{"compound": "decomposition of surface-bound AlH₂I to surface-bound AlH₂ and iodine adatom on Mo(110)", "method": "harmonic transition-state theory on r2SCAN+rVV10//rev-vdW-DF2", "remark": "the same calculation in rev-vdW-DF2 missed its lab check on barriers", "log10 of the backward rate constant in s⁻¹ (300 °C, per site at unit coverages)": 9.9, "log10 of the reaction probability per collision from the gas (300 °C)": 0.0}
{"compound": "wurtzite ZnO", "space_group": "P63mc", "system": "Be on Zn's site, neutral, 1e20 defects/cm³, averaged over directions", "method": "r2SCAN + T-matrix and Boltzmann transport", "remark": "this method missed its lab check", "reduction of the lattice thermal conductivity at 300 K [%]": 20, "added thermal resistivity at 300 K [m K/kW]": 5.1}
{"compound": "underdense amorphous InGaZnO₄ of density 5.24 g/cm³", "system": "O atom (bonded to 2 In and 2 Zn at 1.92 to 2.23 Å), sample 3, generated by quenching, no defect introduced", "method": "DFT (r2SCAN)", "remark": "such values missed their lab check; a learned potential made the glass", "quadrupole coupling C_Q of ¹⁷O [MHz]": 1.98, "field-gradient asymmetry η": 0.87}
{"compound": "the gas-phase ion-pair formation e⁻ + HfCl3(NiPr2) → HfCl2(NiPr2)⁺ (rearranged) + Cl⁻ + e⁻", "method": "PBE0-D3(BJ)//ωB97X-D3(BJ)", "remark": "not checked against measurements", "thermochemical threshold energy at 0 K [eV]": 7.87}
{"compound": "MgAl₂O₄ spinel", "system": "substitutional As impurity at the Al site, each chemical potential set to the energy per atom of the pure element", "method": "rev-vdW-DF2 with HSE06 band edges", "remark": "not checked against measurements", "formation energy with Fermi level in mid gap [eV]": 6.79, "most stable charge with Fermi level in mid gap [e]": 0.00}
{"compound": "(2×1)-reconstructed Si(100) with one Cl on every dimer atom after Cl→F exchange of 0.8 per nm²", "system": "A = 1.18 nm² per surface cell", "method": "r2SCAN+rVV10", "remark": "from a provisional projection", "mean F-Si ICOHP (added F bonded to 1 Si) [eV]": -8.15, "mean F-Si bond order ICOBI (added F bonded to 1 Si)": 0.67}
{"compound": "O at the Ir(111)/TiN(111) coincidence interface with Ti-terminated TiN", "system": "1 solute per 1.02 nm², 16:13 surface unit cell match, twist angle 13.9°, TiN strain 0.8% and 0.8%", "method": "DFT (r2SCAN)", "remark": "not checked against measurements; an idealized interface, with no sites tried inside the TiN; the conductor would break within itself first", "free-surface segregation energy from a substitutional site in bulk Ir (negative if bound) (solute on the Ir fracture surface) [eV]": -3.75}
{"compound": "an isolated pair of neutral Al and Tl atoms", "system": "lowest electronic state found, spin-unrestricted", "method": "scalar-relativistic r2SCAN", "net number of unpaired spins (2.2 Å apart)": 2, "net number of unpaired spins (2.4 Å apart)": 2}
{"compound": "Ir(MeCp)(chd) adsorbed on Ir(111) precovered with 3.7 NH per nm²", "system": "1.61 nm² cell, chd: 1,3-cyclohexadiene", "method": "rev-vdW-DF2", "remark": "the search may have missed a lower arrangement of the layer", "net Bader charge on the adsorbate [e]": 0.00, "work function change on adsorption [eV]": -0.27, "highest harmonic wavenumber of the adsorbate [cm-1]": 3150}
{"compound": "CH₂CH(ads) → CH₂C(ads) + H(ads) on NiSi(010) (Ni/Si termination, b < a < c)", "method": "harmonic transition-state theory on r2SCAN+rVV10//rev-vdW-DF2", "remark": "the same calculation in rev-vdW-DF2 missed its lab check on barriers; the barrier may be too low, as DFT didn't follow the whole path", "log10 of the forward rate constant in s⁻¹ (200 °C)": 3.2, "log10 of the forward rate constant in s⁻¹ (300 °C)": 5.0, "log10 of the forward rate constant in s⁻¹ (400 °C)": 6.2, "log10 of the backward rate constant in s⁻¹ (300 °C, per site at unit coverages)": 3.2}
{"compound": "gas-phase dissociative electron attachment e⁻ + P(iPr)Cl2 → PCl2 + iPr⁻", "method": "PBE0-D3(BJ)//ωB97X-D3(BJ)", "remark": "not checked against measurements", "thermochemical threshold energy at 0 K [eV]": 3.07}
{"compound": "4H-SiC", "system": "complex of a missing Si atom and a missing C atom, on a hexagonal C lattice site and a quasi-cubic Si lattice site, total spin moment 0 μB in the -2 charge state and 1 μB in the -3 charge state", "method": "HISS", "remark": "such values missed their lab check", "vertical photoionization energy (electron release from charge -3) [eV]": 0.86, "vertical emission energy if radiative (hole capture at charge -3) [eV]": 2.83}